DFT results

| Crystal | Space group | System | Method | Remark | Defect formation energy [eV] |
|---|---|---|---|---|---|
| InGa3P2Sb2 | P-4m2 | neutral P-on-In antisite, 32-atom cell, from the pure elements | r²SCAN | - | 2.80 |
| Zr5Ag | P4/mmm, No. 123 | neutral hydrogen interstitial (H_i), supercell of 24 atoms, under silver-rich conditions | GGA-PBEsol | - | -0.78 |
| ordered PbSnS1.5Te0.5 | P-1, No. 2 | neutral sulfur-site vacancy (V_S) (next to 2 Pb and 4 Sn), 32 atoms per supercell, pure elements as reference | HSE | doubtful: it includes the strain energy of another functional's geometry | 1.86 |
| zinc fluorotitanate | P-31c, No. 163 | neutral titanium-site vacancy (V_Ti), 48 atoms per supercell, pure elements as reference | HSE | doubtful: it includes the strain energy of another functional's geometry | 22.03 |
| Ga6P2As3Sb | Pmm2, No. 25 | neutral gallium-site vacancy (V_Ga) (site 3 of 4), 24 atoms per supercell, pure elements as reference | TM | doubtful: it includes the strain energy of another functional's geometry | 3.30 |
| VMoC | P3m1, No. 156 | neutral vanadium-site vacancy (v_V), 27 atoms per supercell, pure elements as reference | PET-OMat-S (machine-learned potential) | - | 3.72 |
| Ca3Mg2Ag | C2/m, No. 12 | neutral hydrogen interstitial (H_i), 36 atoms per supercell, pure elements as reference | r²SCAN | - | -0.45 |
| Zn6S3Se2Te | P3m1, No. 156 | neutral sulfur-site vacancy (V_S) (site 2 of 3), 36 atoms per supercell, pure elements as reference | GGA-PBEsol | - | 3.60 |
| Na2Li2IrO4 | C2/m, No. 12 | neutral oxygen-site vacancy (V_O) (3-fold site), 27 atoms per supercell, pure elements as reference | MS1 | doubtful: it includes the strain energy of another functional's geometry | 3.79 |
| LiTl2GaF6 | P-3m1, No. 164 | neutral fluorine-site vacancy (V_F), 30 atoms per supercell, pure elements as reference | HSE | - | 5.38 |
| Sc2Mn3Fe | P6_3/mmc, No. 194 | neutral manganese-on-iron antisite (Mn_Fe), 36 atoms per supercell, pure elements as reference | SevenNet-l3i5 (machine-learned potential) | - | -0.02 |
| Pt2NiCu9 | Cmmm | neutral Cu vacancy (site 3 of 4), 24-atom cell, from the pure elements | rMS-RPBEl | doubtful: it includes the strain energy of another functional's geometry | 1.53 |
| Ba6S5Te | C2/m, No. 12 | neutral hydrogen interstitial (H_i), 36 atoms per supercell, pure elements as reference | r²SCAN | - | 1.63 |
| Sn2Si4C3Ge3 | Pm, No. 6 | neutral germanium-site vacancy (V_Ge) (site 2 of 3), 24 atoms per supercell, pure elements as reference | LDA | doubtful: it includes the strain energy of another functional's geometry | 0.67 |
| CrPd14Te | P4/mmm | neutral Cr-on-Pd antisite (site 2 of 5), 32-atom cell, from the pure elements | GGA-PBEsol | - | -0.02 |
| ordered Sn0.25Ge0.25Si0.5O2 | P-4, No. 81 | neutral tin-site vacancy (V_Sn), 48 atoms per supercell, pure elements as reference | r2SCAN+D3(BJ)-ATM | doubtful: it includes the strain energy of another functional's geometry | 9.67 |